With transition-state theory on optB88-vdW//r²SCAN+rVV10 (no better than guessing on published processes), we obtain for the initial uptake of bis(ethylcyclopentadienyl)ruthenium after the inhibitor ethanol (100 Pa; a full layer wherever it stays) on Co(0001) (bare) versus SiOCH, represented by methylated amorphous SiO₂ with 2.8 Si–CH₃ and 1.4 OH per nm² (precursor at 10 Pa) (remark: r2SCAN+rVV10 missed its lab check on sticking probabilities; first steps on ideal surfaces, not a film's selectivity; one patch of a glass that a learned potential made; the slab may have a lower form; this approach missed its lab check on selectivity; uptake on Co(0001) is rough; uptake on SiOCH is rough) a log10[uptake rate on Co(0001) / uptake rate on SiOCH] at 250 °C of -8.9 and a log10[uptake rate on Co(0001) / uptake rate on SiOCH] at 350 °C of -8.3.